| Crystal | Space group | System | Theory | Elastic strain energy [meV/atom] | Uniaxial stress (+ tensile, − compressive) [GPa] |
|---|---|---|---|---|---|
| CdZnS2 | #156 | -1.2% uniaxial deformation along [0001] | PET-OMat-S (machine-learned potential) | 0.948 | -1.077 |